{"formula": "TiWCo₅RuAl₄", "sg": "No. 47", "xc": "BEEF-vdW", "remark": "doubtful: it includes the strain energy of another functional's geometry", "enthalpy of mixing ΔH_mix from the Pmmm end members TiWRu₆Al₄ and TiWCo₆Al₄ [meV per atom]": 21.80}